## alpha-cristobalite SiO2 (101) surface carrying 4.9 × 10¹⁴ single silanols/cm², band of the Si-O stretch of OH bonded to Si (mixed with the bend of OH bonded to Si; the lower in wavenumber of 2 such; one mode per cell) at the reacting site after the step O-HfCl2(OH)* + H2O → O-HfCl(OH)2* + HCl (earlier: HfCl4 binds at O-H and loses Cl as HCl, then H2O replaces the grafted group's Cl with OH, releasing HCl), cell area 1.6 nm²
PBEsol results
remark: the product may have lower forms
average length of the bonds undergoing the stretching vibration: 1.620 Å

## amorphous InGaZnO4 with 6.9 OH per nm², band of the antisymmetric W-F stretch of F bonded to W (the higher in wavenumber of 2 such; 2 modes per cell) at the reacting site after the step O-WF5* + H2O → O-WF4(OH)* + HF (earlier: WF6 binds at O-H and loses F as HF), 1.2 nm² cell
r2SCAN+rVV10 results
remark: one small patch, and a learned potential made the glass; the product may have lower forms
average length of the bonds undergoing the stretching vibration: 1.911 Å
Cartesian force constant of the bonded pair projected onto the bond axis: 17.2 eV/Å²

## otherwise H-terminated Si(001)-2×1, band of the antisymmetric Si-H stretch of SiH3 bonded to Ge (2 modes per cell) at the reacting site after the step SiH3CH3(g) → SiH3* + CH3* (at the two atoms of one dimer (bare Si and bare Ge)), cell area 2.4 nm²
rev-vdW-DF2 results
remark: the product may have lower forms
average length of the bonds undergoing the stretching vibration: 1.496 Å

## clean Ru(0001), band of the C-C stretch of CH bonded to two C and Ru (mixed with the bend of CH bonded to two C and Ru; the highest in wavenumber of 4 such; 4 modes per cell) at the reacting site after the step RuCp2 → C10H9Ru* + H* (RuCp2 dissociates at a C-H bond of a ring), cell area 1.0 nm²
r2SCAN+rVV10 results
remark: the product may have lower forms
average length of the bonds undergoing the stretching vibration: 1.428 Å
Cartesian force constant of the bonded pair projected onto the bond axis: 27.8 eV/Å²
participation of the named motion in the band: 62 %

## bare Mo(110), band of the Mo-C stretch of CH3 bonded to In and Mo (one mode per cell) at the reacting site after the step InMe3 → InMe2* + Me*, 1.1 nm² cell
r2SCAN+rVV10 results
remark: the product may have lower forms
average length of the bonds undergoing the stretching vibration: 2.236 Å
Cartesian force constant of the bonded pair projected onto the bond axis: 5.5 eV/Å²
participation of the named motion in the band: 77 %

## β-Si3N4(0001) with 6.0 NH2/nm² and 6.0 NH/nm², band of the symmetric Si-N stretch of NH bonded to two Si (mixed with the rock of SiH3 bonded to N; skeletal bend at SiH3 bonded to N; one mode per cell) at the reacting site after the step N-H* + SiH3(NiPr2) → N-SiH3* + HNiPr2, cell area 1.5 nm²
rev-vdW-DF2 results
remark: the product may have lower forms
average length of the bonds undergoing the stretching vibration: 1.729 Å